At the r2SCAN+rVV10 level, the reaction O-Zr(NMe2)3* + H2O → O-Zr(NMe2)2(OH)* + HNMe2 (co-reactant's ligand exchange; following O-H* + Zr(NMe2)4 → O-Zr(NMe2)3* + HNMe2; the grafted Zr is bonded to two O of the surface) on monoclinic HfO$_{2}$($\bar{1}$11) ALD starting surface with 2.3 terminal hydroxyls and 2.3 bridging hydroxyls (OH) per nm² (1.31 nm² cell) shows a formed Zr-O bond length in the final state (FS) of 1.96 Å.